Calculated properties

1. Ga2Al2PAs3 [P3m1, no. 156], under uniaxial strain of +2% in the [0001] direction: DFT-HSE06 calculated band gap 1.74 eV
2. CaLaZn [I4mm, no. 107], under uniaxial strain of +1.6% in the [100] direction: DFT-HSE06 calculated band gap 0.00 eV
3. ScRuCuSn [F-43m, no. 216]: DFT-PBEsol calculated band gap 0.00 eV
4. InPd6Te [P4/mmm, no. 123], +2% uniaxial deformation along [110], cell otherwise fixed: MVS calculated band gap 0.00 eV